DFT results

## (11-20) HgSbAs surface [No. 156], 4.0 Å film
r2SCAN+SOC results
remark: doubtful: it includes the strain energy of another functional's geometry
surface energy: 0.18 J/m^2

## Cr3C (chromium carbide) [No. 62], (010) face, 13.2 Å film
HSE12s results
electronic density of states near the Fermi level (within about 0.2 eV): 0.550 states/eV per atom

## Cr4SbSe8 [No. 166], Cl dopant on a Se site (Cl_Se) (3-fold site), 1 in 16
PBEsol results
a: 7.185 Å
c lattice constant: 19.68 Å
average distance from the impurity site to the 3 nearest atoms: 2.490 Å
change in cell volume per atom: 0.576 %

## ScNiSi3 (scandium nickel silicide) [No. 65]
PBEsol results
electronic density of states near the Fermi level (within about 0.2 eV): 0.265 states/eV per atom

## Ge5Si3 [No. 115], neutral Si antisite on the Ge site (Si_Ge) (site 1 of 3), 32-atom cell, Ge-rich
HSE06 results
remark: doubtful: it includes the strain energy of another functional's geometry
energy of formation: -0.03 eV

## GdRhSi (gadolinium rhodium silicide) [No. 62], (110) face, 3.7 Å film
HISS results
E_vac − EF: 3.32 eV

## intermetallic Nb2IrRh [No. 123], Ta dopant on a Nb site (Ta_Nb), 1 in 16
BEEF-vdW results
electronic density of states near the Fermi level (within about 0.4 eV): 0.859 states/eV per atom

## intermetallic Zr3RuRh2 [No. 164]
LDA results
remark: doubtful: it includes the strain energy of another functional's geometry
heat of formation: -0.69 eV/atom